Simulation summary

* tetragonal Br4 O2 Os1 Rb2 in I4/mmm: r2SCAN+rVV10 shifted to the HSE06 gap long-wavelength limit of the optical refractive index n∞ 1.97, ε_inf 3.86, refractive index at 589 nm 2.05, zero-frequency electronic birefringence Δn(0) 0.088, 589 nm birefringence 0.104, Abbe value 15
* Rb2Mn(HPO4)(H2PO4)F2 in P21: r2SCAN+U shortest H–O bond length 1.00 Å, shortest P–O bond length 1.51 Å, shortest Mn–F bond length 1.85 Å, shortest Rb–F bond length 2.82 Å